Calculated properties

crystal, system, functional, remark, "lowest-energy removal cost among the sites examined, any ligands taken off the surface [eV]"
initially unpassivated InP(110) with chlorine adsorbed to an areal density of 10.9 atoms/nm², "removal of one surface atom as PCl3(g), 1.47 nm² cell", HSE06//r²SCAN+rVV10, "not checked against measurements; a rebuilt layer, which a real surface needn't reach; an upper bound", 2.03